Calculated properties

Formula; Space group; Method; Result
orthorhombic Y-Mg-Cu compound Y3MgCu3; #63; DFT (r2SCAN); "unscreened Drude plasma frequency ħω_p 3.34 eV; minimum unscreened plasma energy over polarizations 2.18 eV; first (lowest) plasmon energy 12.56 eV; quasi-static Q_LSPR (−ε_1/ε_2) at 633 nm 1.0; opaque-surface solar absorptance α_sol 33 %; luminous transmittance T_lum for a 10 nm thin film 40 %"
rhombohedral barium manganese selenide BaMn4Se8; #166; r2SCAN+rVV10; "resistivity × MFP, worst axis 63.5 ×10⁻¹⁶ Ω m²; spin polarization P of the electric current 100 %"
tetragonal Dy-Cr-Al compound DyCr4Al8; #139; DFT (r2SCAN); resistivity × MFP, worst axis 60.4 ×10⁻¹⁶ Ω m²
tetragonal lead manganese rhenium oxide Pb2MnReO6; #107; hybrid DFT (HSE06); "largest sphere-integrated Mn moment magnitude 4.04 μB; largest sphere-integrated Re moment magnitude 0.35 μB"
Na3Np3PuS8; R-3m; DFT (r2SCAN); spin polarization P of the electric current 100 %
orthorhombic lanthanum yttrium zinc silicide LaY2Zn4Si4; #71; DFT (r2SCAN); resistivity × MFP, worst axis 28.1 ×10⁻¹⁶ Ω m²
triclinic PdC10N2H10Cl6; #2; r2SCAN+rVV10; "avg. Bader charge (N) -1.36 e; avg. Bader charge (H) 0.23 e; avg. Bader charge (Pd) 0.66 e; avg. Bader charge (C) 0.24 e; avg. Bader charge (Cl) -0.44 e"
C7H6CoN4; C2/c; r2SCAN+rVV10; net magnetization 0.00 μB/atom
trigonal Pd9Ca3GeB2; #164; DFT (r2SCAN); enthalpy of formation -0.61 eV atom⁻¹
trigonal RhSi2O13P3; #150; DFT (r2SCAN); "energy above the convex hull 6 meV atom⁻¹; cohesive energy (E_coh) 5.60 eV atom⁻¹; crystal density 3.05 g/cm3"
monoclinic thallium magnesium bromide Tl2Mg3Br8; #12; r2SCAN+rVV10; "principal EFG component V_zz at the Tl site -9.47 ×10²¹ V/m²; asymmetry parameter of the electric field gradient at Tl 0.01"
tetragonal Ti-In-Al compound Ti4In3Al; #123; DFT (r2SCAN); "d_NN(Ti–Al) 2.81 Å; first-neighbor distance r(In–In) 2.94 Å; first-neighbor distance r(Ti–Ti) 2.94 Å"